Computed values

zirconium germanide (ZrGe) in Pnma, orthorhombic (8 GPa) was studied in LDA, where its N(E) within ~0.2 eV of EF equals 0.233 states/eV per atom.